Calculated properties

Within HISS, interstitial H in amorphous In-Ga-Zn oxide (In:Ga:Zn = 1:3:6) (154-atom sample no. 6) (remark: a learned potential made the glass; the activation energy is too high, to judge by measurements) is found to have a long-range migration barrier from the deepest site (charge +1) of 1.25 eV.